Computed values

[r²SCAN+rVV10] hydroxylated monoclinic HfO2(-111), with 2.3 terminal OH and 2.3 bridging OH per nm², surface Hf atom (bonded to 6 O, and to Cl of the adsorbate; 1.6 Å below the adsorbate-free surface's top heavy atom; one of 3 alike) beside intact adsorbed ZrCl4, coverage 0.76 per nm² (remark: at best metastable, as a reacted form is lower; a bond of the surface opens): shortest Hf–O bond length = 2.05 Å, length of the longest hafnium–oxygen bond = 2.27 Å, r(Hf_surf–Cl_ads) = 2.60 Å